Calculations on the (110) surface of LaPt2Si2 in P4/nmm (8.5 Å film) with r2SCAN yield a N(E) within ~0.2 eV of EF of 0.273 states/eV per atom. With PBEsol, we obtain for the tantalum iridium silicide TaIrSi2 in Pmn2_1 a N(E) within ~0.2 eV of EF of 0.400 states/eV per atom. Calculations on the (100) surface of Co-Ni-Cu compound Co3NiCu2 in C2/m (film 6.2 angstroms in thickness) with LDA yield a N(E) within ~0.2 eV of EF of 1.315 states/eV per atom, a spin polarisation in the vicinity of the Fermi level of -70.67 % and a max. atomic spin moment ms of 1.577 μB. With WC, we obtain for a (100)-oriented HfSiTe surface in P4/nmm (film 5.5 angstroms in thickness) (remark: doubtful) a N(E) within ~0.2 eV of EF of 0.493 states/eV per atom. With PBEsol, we obtain for the (001) surface of hafnium titanium carbide Hf2TiC3 in I4/mmm (film 13.5 angstroms in thickness) a N(E) within ~0.2 eV of EF of 0.160 states/eV per atom. With PBEsol, we obtain for the (001) surface of Ti-Mo-Al compound TiMoAl4 in C2/m (film 12.1 angstroms in thickness) a N(E) within ~0.2 eV of EF of 0.466 states/eV per atom. With LDA, we obtain for the (100) surface of Zr-Ga compound Zr3Ga2 in P4/mbm (film 7.3 angstroms in thickness) a N(E) within ~0.2 eV of EF of 1.421 states/eV per atom. With PBE, we obtain for the (10-10) surface of Mn-Bi compound MnBi in P6_3/mmc (film 11.2 angstroms in thickness) a N(E) within ~0.2 eV of EF of 0.514 states/eV per atom, a spin polarisation in the vicinity of the Fermi level of -1.31 % and a max. atomic spin moment ms of 3.542 μB. With PBE, we obtain for the (110) surface of CuSn4 in Ccce (11.4 Å film) a N(E) within ~0.2 eV of EF of 0.466 states/eV per atom. With PBE, we obtain for the (001) surface of W-Mo compound W2Mo in I4/mmm (film 4.7 angstroms in thickness) a N(E) within ~0.2 eV of EF of 2.016 states/eV per atom. Calculations on a (001)-oriented NaCl-type ScP surface (film 8.0 angstroms in thickness) with PBE yield a N(E) within ~0.2 eV of EF of 0.111 states/eV per atom. Calculations on a 2D sheet of Ge2C3 in R3m (1-layer slab) with rev-vdW-DF2 yield a N(E) within ~0.2 eV of EF of 0.125 states/eV per atom. With PBE+D3(BJ), we obtain for a 2D sheet of NbWS2Se2 in Cm (number of layers: 2) a N(E) within ~0.2 eV of EF of 0.614 states/eV per atom. With PBE, we obtain for a (110)-oriented beta-Sn surface in I4_1/amd (film 4.2 angstroms in thickness) (remark: doubtful) a N(E) within ~0.2 eV of EF of 0.661 states/eV per atom. Calculations on the Au-Sn compound AuSn2 in I4/mmm with LDA yield a N(E) within ~0.2 eV of EF of 0.337 states/eV per atom. Calculations on a (001) film of TiC (about 13 Å thick, with Hf for the outermost Ti) with PBEsol yield a N(E) within ~0.2 eV of EF of 0.174 states/eV per atom. Calculations on the lanthanum telluride LaTe3 in Cmcm with PBE yield a N(E) within ~0.2 eV of EF of 0.244 states/eV per atom. Calculations on the (010) surface of Ti2HfCN2 in Imm2 (6.5 Å film) with r2SCAN yield a N(E) within ~0.2 eV of EF of 0.356 states/eV per atom. With PW91, we obtain for a (11-20)-oriented WC-type CrC surface (film 6.7 angstroms in thickness) (remark: doubtful) a N(E) within ~0.2 eV of EF of 0.653 states/eV per atom. With PBEsol, we obtain for the (100) surface of niobium tungsten silicide NbWSi4 in C2/m (film 16.0 angstroms in thickness) a N(E) within ~0.2 eV of EF of 0.449 states/eV per atom. With PBEsol, we obtain for a (001)-oriented tetragonal LaC2 surface in I4/mmm (film 16.3 angstroms in thickness) a N(E) within ~0.2 eV of EF of 0.368 states/eV per atom. Calculations on the (0001) surface of Fe-Ni compound Fe3Ni2 in R-3m (film 8.1 angstroms in thickness) with PBEsol yield a N(E) within ~0.2 eV of EF of 1.285 states/eV per atom, a spin polarisation in the vicinity of the Fermi level of -72.58 % and a max. atomic spin moment ms of 3.000 μB. Calculations on the strontium silicide SrSi2 in R-3m with r2SCAN+D3(BJ) yield a N(E) within ~0.2 eV of EF of 0.164 states/eV per atom and a Fermi velocity averaged over the Fermi surface of 4.237 10⁵ m/s. Calculations on the (001) surface of zirconium titanium nitride Zr2TiN3 in Immm (film 18.9 angstroms in thickness) with LDA yield a N(E) within ~0.2 eV of EF of 0.467 states/eV per atom.